Relaxed structures from a DFT study of a Ga vacancy near the interface of Al2SiO5 on GaN(0001)

They can include metastable forms and reference structures, such as a clean host or a free molecule. Learned potentials proposed many of the starting structures, and made any amorphous part.

A periodic cell (Al60Ga149H8N150O152Si30, charge +1), relaxed in HSE06:
549
Lattice="11.037 11.47 0 -11.92 11.47 0 0.5053 -0.5656 23.5528" pbc="T T T"
N -10.487 10.132 0.04
N 0.993 10.138 0.05
N -8.333 12.395 0.033
N 3.143 12.396 0.037
N 0.467 1.664 0.067
N 2.694 3.964 0.098
N -3.408 5.552 0.084
N -1.197 7.848 0.072
N -4.243 8.602 0.053
N 7.235 8.604 0.053
N -2.098 10.871 0.082
N 9.375 10.871 0.077
N 0.026 13.134 0.065
N 2.253 15.433 0.095
N -3.846 17.023 0.082
N -1.638 19.317 0.071
Ga 3.636 7.538 0.533
Ga -3.458 12.197 0.492
Ga 8.012 12.196 0.494
Ga -6.527 12.966 0.476
Ga 4.94 12.964 0.497
Ga -4.343 15.203 0.542
Ga 7.126 15.203 0.545
Ga 3.195 19.003 0.531
Ga -0.802 3.01 0.632
Ga 1.411 5.308 0.614
Ga -1.61 6.009 0.612
Ga -4.788 6.824 0.628
Ga -5.63 9.832 0.558
Ga 5.847 9.834 0.562
Ga -8.662 10.545 0.572
Ga 2.816 10.558 0.595
Ga -1.234 14.474 0.646
Ga -7.404 15.989 0.565
Ga 4.065 15.983 0.582
Ga 0.977 16.767 0.632
Ga -2.046 17.476 0.615
Ga -5.226 18.295 0.625
Ga 0.584 8.336 0.659
Ga -2.544 9.083 0.725
Ga -11.816 11.372 0.703
Ga -0.333 11.382 0.719
Ga -9.679 13.661 0.677
Ga 1.8 13.662 0.693
Ga 0.144 19.798 0.658
Ga -2.986 20.55 0.723
N -3.882 3.74 2.516
N -7.864 7.56 2.533
N 3.615 7.56 2.535
N -5.634 9.883 2.529
N 5.846 9.881 2.53
N -8.726 10.607 2.537
N -3.448 12.16 2.478
N 8.03 12.159 2.482
N -6.513 12.919 2.459
N 4.955 12.915 2.48
N -4.319 15.21 2.515
N -7.399 15.97 2.538
N -0.793 2.986 2.582
N 1.418 5.302 2.568
N -1.657 6.041 2.572
N -4.759 6.811 2.586
N 0.559 8.335 2.593
N -2.535 9.102 2.641
N 2.757 10.618 2.558
N -11.824 11.372 2.623
N -0.346 11.38 2.637
N -9.624 13.661 2.627
N 1.85 13.661 2.618
N -1.23 14.45 2.593
N 4.067 15.967 2.554
N 0.985 16.764 2.584
N -2.095 17.509 2.573
N -5.197 18.28 2.583
N 0.119 19.801 2.593
N -2.974 20.57 2.641
Ga 2.753 4.006 3.125
Ga -8.263 12.385 3.128
Ga -6.082 14.7 3.149
Ga 0.523 1.7 3.195
Ga -2.573 2.469 3.168
Ga -0.34 4.772 3.204
Ga -3.438 5.526 3.179
Ga -6.535 6.286 3.168
Ga 4.947 6.291 3.164
Ga 1.882 7.067 3.227
Ga -1.207 7.82 3.229
Ga -4.325 8.593 3.203
Ga 7.154 8.594 3.201
Ga -7.4 9.335 3.167
Ga 4.079 9.341 3.174
Ga -10.476 10.111 3.226
Ga 1.004 10.118 3.235
Ga -2.127 10.899 3.222
Ga 9.348 10.897 3.219
Ga -5.2 11.657 3.161
Ga 6.272 11.657 3.167
Ga 3.203 12.395 3.196
Ga 0.087 13.171 3.249
Ga -3.007 13.938 3.17
Ga 5.389 14.697 3.159
Ga 2.308 15.466 3.193
Ga -0.777 16.236 3.212
Ga -3.873 16.996 3.178
Ga 1.443 18.529 3.23
Ga -1.648 19.284 3.229
N 0.3 1.625 5.12
N -2.568 2.467 5.13
N 2.803 4.234 5.061
N -3.435 5.526 5.14
N -6.532 6.286 5.13
N 4.954 6.299 5.129
N -7.405 9.341 5.139
N 4.072 9.351 5.141
N -5.188 11.651 5.129
N 6.279 11.653 5.131
N -8.103 12.219 5.06
N -2.993 13.934 5.129
N -6.078 14.703 5.119
N 5.387 14.699 5.12
N -3.871 16.996 5.139
N -0.344 4.767 5.158
N 1.864 7.076 5.178
N -1.213 7.833 5.178
N -4.324 8.595 5.157
N 7.155 8.596 5.155
N -10.493 10.111 5.183
N 0.989 10.126 5.183
N -2.111 10.891 5.169
N 9.357 10.884 5.17
N 3.19 12.4 5.155
N 0.097 13.166 5.195
N 2.301 15.457 5.153
N -0.777 16.229 5.159
N 1.428 18.528 5.178
N -1.654 19.297 5.178
Ga -0.835 3.023 5.811
Ga -3.897 3.743 5.765
Ga 4.566 4.522 5.792
Ga 1.387 5.309 5.816
Ga -1.676 6.05 5.776
Ga -4.775 6.802 5.765
Ga 6.718 6.806 5.766
Ga -7.835 7.553 5.795
Ga 3.644 7.573 5.794
Ga 0.548 8.357 5.826
Ga -2.557 9.103 5.793
Ga 8.918 9.09 5.795
Ga -5.648 9.865 5.786
Ga 5.827 9.868 5.786
Ga -8.743 10.564 5.844
Ga 2.756 10.621 5.817
Ga -0.344 11.384 5.828
Ga -3.424 12.161 5.793
Ga 8.035 12.16 5.794
Ga -6.476 12.946 5.798
Ga 4.948 12.924 5.777
Ga 1.87 13.678 5.809
Ga -1.229 14.448 5.785
Ga -4.306 15.211 5.766
Ga 4.065 15.977 5.769
Ga 0.99 16.736 5.792
Ga -2.101 17.503 5.775
Ga 0.11 19.793 5.827
Ga 11.122 11.32 5.858
N -0.793 2.984 7.746
N -3.884 3.735 7.718
N 4.507 4.512 7.73
N 1.426 5.28 7.747
N -1.65 6.038 7.719
N -4.778 6.799 7.716
N 6.704 6.797 7.716
N -7.836 7.56 7.74
N 3.642 7.563 7.741
N -2.553 9.096 7.746
N 8.927 9.092 7.748
N -5.658 9.871 7.74
N 5.823 9.869 7.74
N -3.423 12.159 7.742
N 8.053 12.159 7.744
N -6.536 12.935 7.731
N 4.938 12.932 7.724
N -1.226 14.448 7.735
N -4.323 15.202 7.719
N 4.058 15.981 7.722
N 0.992 16.744 7.739
N -2.091 17.507 7.717
N 0.083 -0.105 7.805
N 0.563 8.362 7.778
N -8.737 10.607 7.792
N 2.746 10.616 7.782
N -0.355 11.376 7.792
N 1.862 13.674 7.778
N 0.124 19.828 7.78
N 2.297 2.205 8.069
Ga -3.433 5.536 8.307
Ga -5.194 11.661 8.349
Ga 6.268 11.666 8.345
Ga -3.869 17.004 8.308
Ga 0.456 1.681 8.421
Ga -2.563 2.476 8.381
Ga 2.764 4.065 8.416
Ga -0.336 4.766 8.375
Ga -6.536 6.276 8.399
Ga 4.949 6.293 8.405
Ga 1.885 7.074 8.392
Ga -1.21 7.828 8.362
Ga -4.327 8.58 8.358
Ga 7.149 8.581 8.36
Ga -7.404 9.313 8.432
Ga 4.067 9.331 8.425
Ga -2.129 10.869 8.424
Ga 9.332 10.86 8.433
Ga -8.238 12.35 8.436
Ga 3.197 12.393 8.408
Ga 0.081 13.169 8.391
Ga -2.983 13.945 8.375
Ga -6.093 14.72 8.38
Ga 5.373 14.718 8.362
Ga 2.308 15.474 8.39
Ga -0.769 16.229 8.355
Ga 1.445 18.523 8.389
Ga -1.649 19.291 8.363
Ga -10.493 10.128 8.492
Ga 0.988 10.143 8.47
N -3.407 5.546 10.231
N -3.849 17.016 10.232
N -2.535 2.492 10.338
N -0.315 4.755 10.316
N 1.89 7.055 10.32
N -1.175 7.813 10.296
N -4.34 8.568 10.296
N 7.137 8.568 10.298
N -5.21 11.698 10.268
N 6.265 11.697 10.267
N -2.972 13.962 10.333
N -6.108 14.736 10.319
N 5.369 14.736 10.308
N -0.755 16.224 10.304
N 1.45 18.522 10.318
N -1.617 19.281 10.298
N 0.488 1.691 10.376
N 2.739 4.016 10.378
N 4.937 6.259 10.36
N -7.41 9.295 10.381
N 4.066 9.297 10.377
N -2.171 10.86 10.401
N 9.304 10.858 10.407
N -8.276 12.378 10.398
N 3.196 12.386 10.377
N 0.06 13.164 10.353
N 2.296 15.474 10.357
N 4.495 17.726 10.356
N -10.505 10.169 10.495
N 0.975 10.173 10.482
Ga 2.284 2.205 10.891
Ga -3.888 3.797 10.857
Ga -1.654 6.044 10.855
Ga -4.763 6.777 10.886
Ga 6.718 6.778 10.89
Ga 0.576 8.328 10.943
Ga -5.635 9.882 10.9
Ga 5.839 9.884 10.897
Ga 4.959 12.938 10.938
Ga 1.844 13.674 10.884
Ga -4.318 15.264 10.859
Ga -2.091 17.507 10.85
Ga 0.135 19.785 10.947
Ga -0.792 3.012 10.996
Ga 1.422 5.31 10.976
Ga -2.573 9.02 10.997
Ga 8.903 9.014 11.001
Ga -0.436 11.41 11.046
Ga -3.48 12.186 10.963
Ga 7.989 12.185 10.966
Ga -6.509 12.936 10.954
Ga -1.219 14.477 10.976
Ga 4.053 15.975 11.044
Ga 0.987 16.768 10.959
Ga 4.504 4.512 11.061
Ga -7.845 7.514 11.109
Ga 3.632 7.524 11.111
Ga -8.666 10.579 11.128
Ga 2.811 10.593 11.111
Ga 11.036 11.4 11.065
H -2.461 8.654 12.481
H -2.903 20.12 12.485
O 6.011 10.344 12.606
O -5.469 10.353 12.607
O 2.231 2.093 12.749
O -3.908 3.831 12.703
O -1.689 5.674 12.695
O -4.63 6.407 12.669
O 0.95 8.187 12.748
O 1.79 13.561 12.743
O -4.348 15.301 12.704
O -2.128 17.141 12.693
O -5.074 17.874 12.673
O -3.575 12.559 12.829
O 7.902 12.56 12.831
O -6.463 13.294 12.806
O 5.013 13.294 12.796
O 0.515 19.655 12.751
O -0.396 0.381 12.907
O -0.377 3.163 12.89
O 4.157 4.159 12.922
O 1.173 5.455 12.868
O 3.553 7.064 12.881
O -8.182 10.436 12.889
O 3.293 10.445 12.878
O -0.836 11.851 12.896
O -0.815 14.63 12.878
O 3.713 15.63 12.913
O 0.737 16.924 12.857
O 3.116 18.538 12.883
Al -4.804 13.736 13.421
Al 6.667 13.736 13.418
Al 0.614 1.782 13.523
Al -0.353 4.837 13.501
Al -3.285 5.431 13.505
Al 0.173 13.251 13.514
Al -0.786 16.303 13.489
Al -3.723 16.902 13.504
Al -8.057 13.709 13.61
Al 3.42 13.71 13.601
Al 2.153 6.645 13.797
Al 1.711 18.114 13.791
Al -2.416 11.658 13.881
Al 9.057 11.661 13.888
O -3.335 10.095 14
O 8.144 10.096 14.003
Si -5.02 10.079 14.091
Si 6.458 10.078 14.091
Si 0.551 8.816 14.179
Si 0.111 20.283 14.183
Al -5.122 7.042 14.271
Al 6.36 7.042 14.277
O 1.335 10.197 14.444
Si -8.61 10.794 14.384
Si 2.867 10.798 14.374
Si 3.838 16.232 14.444
Si 4.28 4.762 14.453
O -0.984 8.876 14.472
O -10.142 10.193 14.45
O -1.425 20.348 14.467
O -3.351 7.033 14.61
O -5.528 8.648 14.607
O 5.952 8.647 14.613
O -8.468 12.362 14.643
O 3.011 12.365 14.639
O -3.788 18.506 14.609
O 5.562 5.601 14.835
Al -2.644 8.633 14.842
Al 8.837 8.635 14.843
O 5.12 17.069 14.828
O -2.691 4.481 14.866
O -3.148 15.954 14.871
O 2.954 5.507 15.104
O 1.159 7.537 15.071
O -4.799 13.875 15.091
O 6.678 13.878 15.088
O -7.825 14.719 15.139
O 3.654 14.72 15.131
O 2.514 16.979 15.099
O 0.715 19.001 15.071
O 0.787 1.726 15.193
O -5.435 11.181 15.162
O 6.044 11.183 15.158
O 0.341 13.193 15.185
O -0.276 5.256 15.273
O -0.72 16.72 15.263
O -2.199 12.23 15.457
O 9.28 12.236 15.462
O -7.919 10.284 15.84
O 3.559 10.286 15.831
Si -1.704 4.765 16.035
Si -2.146 16.231 16.029
Al 0.109 6.764 16.433
O -2.866 9.237 16.409
O 8.62 9.241 16.41
Al -0.335 18.229 16.433
Al 1.087 0.849 16.584
Al -6.298 11.094 16.648
Al 5.178 11.097 16.643
Al 0.644 12.314 16.575
Si -5.232 13.908 16.586
Si 6.244 13.911 16.583
Al 3.208 13.874 16.745
O -6.596 12.988 16.842
O 4.88 12.991 16.837
Al -8.264 13.872 16.754
O -1.368 3.385 16.869
O -10.692 10.601 16.887
O 0.785 10.598 16.881
O -1.81 14.847 16.855
O 1.767 3.518 16.981
Al 2.778 5.043 16.973
O -1.779 6.122 16.957
Al -2.419 12.826 17.007
Al 9.056 12.823 17.015
O 1.33 14.985 16.968
Al 2.338 16.513 16.967
O -2.214 17.587 16.954
O -5.313 15.357 17.232
O 6.165 15.358 17.232
O -9.208 12.463 17.308
O 2.267 12.461 17.299
O 1.471 6.192 17.419
O -0.304 8.168 17.386
Al -8.811 10.645 17.389
Al 2.667 10.645 17.381
O 1.029 17.658 17.419
O -0.745 19.637 17.382
O -4.128 13.086 17.539
O 7.346 13.086 17.537
Al 0.233 3.251 17.712
O 4.011 3.887 17.75
O 3.897 6.609 17.7
O 6.715 6.775 17.75
Al -0.206 14.718 17.698
O 3.569 15.357 17.744
O 3.453 18.08 17.703
O -4.768 6.777 17.756
Si -3.325 9.701 17.827
Si 8.153 9.701 17.826
O -4.936 10.133 17.768
O 6.543 10.134 17.764
O -0.168 1.397 17.883
O -0.608 12.865 17.875
Si 0.408 9.435 17.965
Si -0.035 20.904 17.966
Al -3.044 6.735 18.229
O -9.444 9.059 18.189
O 2.037 9.061 18.185
O -7.256 10.803 18.209
O 4.223 10.803 18.202
O -2.54 11.188 18.223
O 8.936 11.19 18.226
Al -3.481 18.204 18.227
Al 2.422 7.332 18.448
Si -6.16 6.894 18.537
Si 5.323 6.897 18.53
Al 1.975 18.797 18.452
Al -6.359 15.553 18.602
Al 5.117 15.55 18.601
O -3.022 8.445 18.812
O 8.456 8.444 18.811
O -0.157 4.097 19.179
Al -6.031 10.056 19.215
Al 5.447 10.059 19.212
O -0.219 10.204 19.202
Al -1.16 11.623 19.247
Al 10.316 11.621 19.25
O -0.597 15.571 19.158
O -0.665 21.67 19.203
O -2.64 5.313 19.271
O -6.512 8.3 19.287
O 4.97 8.304 19.276
O -3.076 16.783 19.271
Al -4.375 13.201 19.397
Al 7.095 13.198 19.396
O -2.317 2.545 19.47
O -2.751 14.017 19.465
O 5.377 5.584 19.558
O -5.721 14.287 19.648
O 5.753 14.285 19.648
O 4.931 17.049 19.56
Si -1.715 4.091 19.668
Si -2.147 15.561 19.661
O 2.071 6.963 20.05
O -4.813 11.55 19.977
O 6.658 11.547 19.973
O 1.629 18.433 20.056
O -0.79 0.903 20.901
O -1.23 12.372 20.899
O -6.124 10.019 21.076
O 5.348 10.021 21.077
O 1.421 2.57 21.321
O -1.357 3.82 21.296
O 2.322 4.73 21.321
O -2.086 7.298 21.314
O -10.179 11.097 21.315
O 1.305 11.097 21.316
O 7.216 13.443 21.35
O -4.253 13.454 21.346
O 0.978 14.039 21.322
O -1.786 15.29 21.291
O 1.882 16.195 21.321
O -2.529 18.772 21.315
O -5.126 7.486 21.355
O 6.349 7.495 21.356
O -8.55 9.045 21.372
O 2.923 9.036 21.378
O -3.44 9.838 21.352
O 8.034 9.845 21.354
O -7.31 14.101 21.424
O 4.166 14.089 21.424
Al -2.046 2.145 21.526
Al -5.817 5.868 21.513
Al 5.662 5.876 21.507
O 0.3 6.036 21.483
Si 2.409 6.362 21.497
O 4.045 6.68 21.512
Al -6.869 8.43 21.522
Al 4.606 8.436 21.535
O 0.23 8.652 21.466
Si -4.719 10.79 21.476
Si 6.752 10.795 21.479
Al -2.478 13.617 21.526
Si -5.676 14.411 21.509
Si 5.796 14.403 21.516
O 6.25 15.945 21.509
O -5.226 15.954 21.506
O -0.143 17.501 21.486
Si 1.968 17.824 21.501
O 3.604 18.146 21.513
O -0.21 20.117 21.459
Al 0.461 4.237 21.571
Al 0.025 15.703 21.587
Al -3.55 8.125 21.706
Al 7.927 8.131 21.706
Al 0.83 0.993 21.759
Al 3.05 3.213 21.799
Si -9.961 9.588 21.818
Si 1.519 9.592 21.828
Al 0.391 12.461 21.761
Al 2.608 14.677 21.802
Si -0.602 7.319 21.869
Si -1.044 18.786 21.868
H -2.945 5 22.618
H -1.588 10.225 22.618
H 9.876 10.224 22.614
H -7.885 11.834 22.568
H 3.596 11.832 22.572
H -3.379 16.471 22.616
N -4.738 11.125 23.249
N 6.734 11.126 23.254
N -2.016 1.932 23.427
N 2.313 6.529 23.374
N -2.451 13.403 23.427
N -5.6 14.163 23.414
N 5.871 14.159 23.423
N 1.872 17.992 23.377
N 0.208 4.175 23.513
N -6.006 5.713 23.538
N 5.473 5.72 23.534
N -6.845 8.736 23.493
N 4.629 8.742 23.501
N -0.229 15.642 23.524
